{"formula": "bixbyite In2O3", "sg": "#206", "case": "point defect Tc_{In}, In site surrounded by 6 O atoms averaging 2.19 Å away, m_tot(q = +2) = 2 μB, m_tot(q = +1) = 3 μB, q = +1 not in its ground-state configuration", "xc": "DD-r²SCAN", "remark": "such values missed their lab check", "vertical emission energy for radiative capture of an electron by the defect in charge state +2 [eV]": 0.36, "vertical optical transition energy for electron ionization at q = +1 [eV]": 2.76}
{"formula": "baddeleyite-type HfO2", "case": "W_{Hf}-Vac_{O} complex, O site surrounded by 3 Hf atoms averaging 2.08 Å away, m_tot(q = 0) = 2 μB, m_tot(q = -1) = 3 μB, q = 0 not in its ground-state configuration", "xc": "HISS", "remark": "such values missed their lab check", "vertical emission energy for radiative capture of an electron by the defect in charge state 0 [eV]": 0.52, "vertical optical transition energy for electron ionization at q = -1 [eV]": 2.70}
{"formula": "AlN", "case": "point defect Ti_{Al}, total spin moment of 0 μB in the +1 charge state and 1 μB in the 0 charge state", "xc": "r2SCAN", "remark": "such energies were too low in their lab check", "vertical emission energy for radiative capture of an electron by the defect in charge state +1 [eV]": 0.88, "vertical optical transition energy for electron ionization at q = 0 [eV]": 2.47, "vertical transition energy for radiative hole capture, initial charge state 0 [eV]": 2.43, "vertical hole photoionization energy of the defect in charge state +1 [eV]": 4.02}
{"formula": "diamond cubic Si", "sg": "Fd-3m", "case": "N on Si's site next to interstitial O, net spin 0 μB at charge +1 and 1 μB at charge 0", "xc": "HISS", "remark": "such values missed their lab check", "vertical emission energy for radiative capture of an electron by the defect in charge state +1 [eV]": 0.25, "vertical optical transition energy for electron ionization at q = 0 [eV]": 1.34, "vertical transition energy for radiative hole capture, initial charge state 0 [eV]": 0.08, "vertical hole photoionization energy of the defect in charge state +1 [eV]": 1.17}
{"formula": "4H-SiC", "sg": "P63mc", "case": "Ge on Si's site next to Mg on Si's site, on the hexagonal site of Si and the quasi-cubic site of Si, net spin 2 μB at charge 0 and 1 μB at charge -1", "xc": "HSE06", "remark": "the pair isn't bound at some charges; such energies were too low in their lab check", "vertical emission energy for radiative capture of an electron by the defect in charge state 0 [eV]": 2.14, "vertical optical transition energy for electron ionization at q = -1 [eV]": 2.75, "vertical transition energy for radiative hole capture, initial charge state -1 [eV]": 0.39, "vertical hole photoionization energy of the defect in charge state 0 [eV]": 1.00}